Calculated properties

At the DFT-PBEsol level, BiSc₄Te₄ [C2/m, No. 12] shows an atomic volume of 27.0 A^3/atom. At the DFT-PBEsol level, Ru₃Mo₂ [I4/mmm, No. 139] shows an atomic volume of 14.5 A^3/atom. According to rVV10, MoTiS₃Te [P3m1, No. 156] has an atomic volume of 20.8 A^3/atom. At the DFT-HSE06 level, Mo₂VNb₅ [C2, No. 5] shows an atomic volume of 16.6 A^3/atom.